Simulation summary

Calculations on the gas-phase reaction B(NEtMe)3 + H2S → B(NEtMe)2(SH) + HNEtMe with r²SCAN-D4//PBE0-D3(BJ) (remark: not checked against measurements; the barrier from the reactants' complex may be much higher) yield a ΔH‡ (298 K), one step, relative to separated reactants of 68.0 kJ mol⁻¹.
Calculations on an O atom (bonded to 1 In and 3 Zn; 3.15 Å from the defect) at interstitial H (charge +1; as a hydroxyl; nearest metals Ga at 2.3 Å, Zn at 2.4 Å, Ga at 2.8 Å, In at 3.1 Å and Zn at 3.2 Å) in a-In–Ga–Zn–O with cation ratio In:Ga:Zn = 4:2:3 with LAK on r²SCAN geometries (remark: such values missed their lab check; a learned potential made the glass; the sign means little, as η is near 1) yield a ¹⁷O QCC (C_Q) of 1.87 MHz.
Calculations on the reaction SiH2Cl2(g) + Cl* → H* + SiHCl3(g) (exchange with a surface group; the two bonds swap partners) at a surface Ge atom on Ge(110)-Cl surface (1.36 nm² cell) with r²SCAN+rVV10 (remark: includes the strain of a crowded layer) yield a length of the newly formed H-Ge bond in the product of 1.52 Å.
Calculations on V_O in TiN(001)/a-HfO2/TiN(001) with 5.2 additional O/nm² (2.1 Å from the electrode's outer plane at interface 1, at a site bonded to 1 Hf + 1 Ti, 8.6×10¹³ per cm²) with LAK (remark: one site in one model) yield an electrons donated by the defect to the electrode (Bader) of 0.81.
With B2GP-PLYP-D3(BJ)//ωB97X-D3(BJ), we obtain for the reaction TeO2F(g) + e⁻ → TeOF⁻(g) + O(g) (remark: not checked against measurements) a thermochemical threshold at 0 K of 0.44 eV.
With r2SCAN, we obtain for an In atom (bonded to 4 O at 1.99 to 2.09 Å) in a-In–Ga–Zn–O with cation ratio In:Ga:Zn = 2:1:1 (defect-free, quenched sample 5) (remark: such values missed their lab check, which had only other elements; a learned potential made the glass) a ¹¹⁵In quadrupolar coupling constant C_Q of -207 MHz and an asymmetry η_Q of the quadrupole coupling tensor of 0.67.
With r²SCAN+rVV10, we obtain for the HBr/GaN(10-10) adsorption system with a bare substrate (coverage 1.01 per nm², reacted: split into Br (on Ga) and H (on N), 1 Br-H bond opened) (remark: not checked against measurements; other products may be lower) a ΔE_ads, reactive, from the gas phase (exothermic < 0) of -3.30 eV.
Calculations on 2H-MoS2 (P63/mmc) with a substitutional Ta_Mo density of 7.7×10²⁰ cm⁻³ (4.17% of the Mo sublattice) (bulk layered crystal, periodic array of neutral dopants, at the undoped r2SCAN+rVV10 lattice, no spin-orbit coupling) with HSE06 on r²SCAN+rVV10 geometries (remark: not checked against measurements) yield a folding-corrected band slope dE/dk at the Fermi surface relative to the undoped band's of 0.99, a Fermi-surface spectral weight of the unfolded band of 86 %, a Ta character of the band at the Fermi surface of 5.2 % and a wavefunction weight of the undoped band on the replaced atom at k_F of 2.9 %.
Calculations on tetragonal (P42/nmc) Hf0.5Zr0.5O2 with Sc on 12.5% of the cation sites and compensating vacancies on 3.12% of the O sites (stress-free, one quasi-random Hf14Zr14Sc4O62 cell) with r2SCAN (remark: not checked against measurements; the tetragonal cell is distorted, and is tetragonal only on average) yield a one third of the trace of the optical dielectric tensor of 4.81.
With ωB97M-V//r²SCAN+rVV10, we obtain for the reaction O-H* + Hf(NEt2)4 → O-Hf(NEt2)3* + HNEt2 (first ligand exchange) on hydroxylated α-Al2O3 substrate, (0001) face, bridging OH site density 15.3 nm⁻² (1.37 nm² cell) (remark: not checked against measurements) an energy of adsorption before reaction, with negative values for bound states of -1.32 eV, an E(separated products, best site found) − E(separated reactants) of -2.20 eV and a product-complex energy relative to the separated reactants (products adsorbed, not yet desorbed) of -0.66 eV.
Calculations on substitutional hydrogen on an oxygen site, H_O, in amorphous indium gallium zinc oxide (In:Ga:Zn = 1:1:2) (mean over 4 sites with 2 Ga + 1 Zn around the site) with HSE06 (remark: a learned potential made the glass; not checked against measurements) yield a lowest activation energy for one-step transfer of H from metal to oxygen forming OH, charge +1 of 1.20 eV.
With rev-vdW-DF2//r²SCAN+rVV10, we obtain for the reaction PH3(g) → PH2* + H* (dissociative adsorption) at two bonded surface atoms (bare Si and bare Si) on otherwise hydrogen-covered silicon (110) surface (1.25 nm² cell) (remark: not checked against measurements) an energy of adsorption before reaction, with negative values for bound states of -0.97 eV and a reaction energy relative to the separated reactants of -2.21 eV.